Simulation summary

## In2 Pb1 in C2/m
PET-MAD-S 1.6 (machine-learned potential) results
bulk modulus: 43 GPa